Calculated properties

## the gas-phase dissociative electron attachment e⁻ + GeMeI → GeI⁻ + CH3
PBE0-D3(BJ)//ωB97X-D3(BJ) results
remark: not checked against measurements
thermochemical threshold at 0 K: 1.04 eV

## a-Al2O3 on a-InGa3Zn2O8, O atom (bonded to 3 Al at 1.77 to 1.86 Å; 3.3 Å from the defect's centre; 2.4 Å into the amorphous Al2O3 from the interface) at an O vacancy with added 2 H (charge +2; 0.9 Å into the amorphous InGa3Zn2O8 from the interface) in a stack
PBEsol ΔSCF on HSE06 geometries results
remark: atoms' shifts narrowly missed their lab check; one small model of the interface; includes a wider rearrangement of the stack; includes this model's interface dipole
O 1s core-electron binding energy shift (ΔCEBE), zeroed at the interior average of the amorphous InGa3Zn2O8 film without the defect: 1.43 eV
O 1s initial-state shift with respect to the average binding energy in the interior of the amorphous InGa3Zn2O8 without the defect: 0.24 eV
total minus initial-state O 1s BE shift, both measured from the mean line inside the amorphous InGa3Zn2O8 with the defect absent: 1.19 eV

## a-SiO2 with an OH site density of 4.1 sites/nm², reaction O-H* + HfI4 → O-HfI3* + HI at a full inhibitor layer of butylphosphonic acid (bound by BuPO3H2 + OH* → PC4H10O3* + H2O; 3.4 per nm²), in-plane cell area 1.45 nm²
ωB97M-V//r2SCAN+rVV10 results
remark: not checked against measurements; an unconfirmed saddle; one patch of a glass that a learned potential made; the slab has a lower form
ETS relative to the separated reactants: 0.67 eV
activation barrier from the adsorbed state: 2.80 eV
TS energy on the inhibited surface relative to that on the uninhibited surface, each at its best site: 1.49 eV

## one Co atom on free-standing graphene with a four-atom hole (one C and its three neighbours) whose 6 rim atoms each carry one H
RPBE on r2SCAN+rVV10 geometries results
remark: the same calculation in r2SCAN+rVV10 missed its lab check
−ΔE_ads at the most stable site, relative to the free atom: 1.70 eV
energy of the transition state for crossing the sheet, with the free atom as zero: -0.87 eV
most favourable site energy, adatom on the perfect sheet taken as zero: -1.56 eV
ETS for penetration vs. adatom on the pristine sheet: -0.73 eV

## amorphous gallium zinc oxide with an atomic Ga:Zn ratio of 1:1, metal atom (of those within 4 Å) whose 1s level changes most at interstitial H (charge +1)
LAK ΔSCF on r2SCAN geometries results
remark: not checked against measurements; a learned potential made the glass; some sites include a lasting rearrangement of the glass
dispersion (1 s.d.) of gallium 2p core-level shifts among the 5 such sites occupied by gallium: 0.25 eV

## InGaZnO4 quenched into the amorphous state at 3 K ps⁻¹, O atom (bonded to 1 In, 1 Ga and 1 Zn; 3.98 Å from the defect) at interstitial H (charge +1; as a hydroxyl; nearest metals Zn at 2.4 Å, Zn at 2.4 Å, In at 2.6 Å, Zn at 2.7 Å and In at 2.9 Å)
r2SCAN results
remark: such values missed their lab check; a learned potential made the glass
¹⁷O quadrupole coupling C_Q (eQV_zz/h): 5.58 MHz
η (EFG): 0.57

## gaseous Hf(CH3CH(CH3)O)3(OSiH3)
ωB97X-D3(BJ) results
μ_tot: 3.07 D

## Ce-doped m-ZrO2 (P21/c), 12.5 cat% Ce, εxx = εyy = -2% referred to the polar phase's (001) plane, this phase's own lowest-energy orientation, one SQS realization, Zr28Ce4O64
PBEsol results
remark: not checked against measurements; the monoclinic phase is strongly distorted
shortest pseudocubic lattice parameter: 5.000 angstrom
intermediate axis length of the pseudocubic unit cell: 5.184 angstrom
longest pseudocubic lattice parameter: 5.448 angstrom